Calculated properties

crystal & space group & case & functional & remark & result \\
\hline
Sc3Ru2Pt & P4/mmm, no. 123 & (101) surface, 12.2 Å thick film & r²SCAN & - & density of states N(E) averaged over approximately EF ± 0.2 eV 0.446 states/eV per atom \\
FeCl4 (iron tetrachloride) & Cmmm, no. 65 & neutral missing iron atom, supercell of 40 atoms, under iron-rich conditions & r2SCAN+rVV10 & doubtful: it includes the strain energy of another functional's geometry & ΔEf 4.01 eV \\
Ir5RhAl6 & Cmmm & (010) surface, 12.7 Å film & r²SCAN & - & workfunction 5.11 eV \\
Ti5Cu3Al2 & P3m1, no. 156 & neutral missing copper atom (site 3 of 3), 40-atom supercell & r2SCAN+D3(BJ) & - & density of states N(E) averaged over approximately EF ± 0.4 eV 0.786 states/eV per atom \\